bare Rh(111), surface Rh atom (bonded to H and 9 Rh; level with the adsorbate-free surface's top heavy atom; one of 2 alike) beside reacted SiH2I2 (split into SiH (on Rh), H (on Rh) and 2 × I (on Rh)), coverage 1.01 per nm² | r²SCAN+rVV10 (remark: other products may be lower) | Rh–H bond length 1.87 Å | smallest bond length d(Rh–Rh) 2.65 Å | upper end of the Rh–Rh bond-length range 2.71 Å